First-principles data

1. CuBTe<sub>2</sub> (I-42d, no. 122), carriers: holes: a model fitted to full electron-phonon transport (PBEsol, on bands fitted to HSE06's, with spin-orbit coupling) optimal orientation-averaged p-type S²σ from a model fitted to full e-ph matrix elements 55 μW/(cm K²)
2. aluminium antimonide, carriers: holes: a model fitted to full electron-phonon transport (PBEsol, on bands fitted to HSE06's, with spin-orbit coupling) optimal orientation-averaged p-type S²σ from a model fitted to full e-ph matrix elements 25 μW/(cm K²)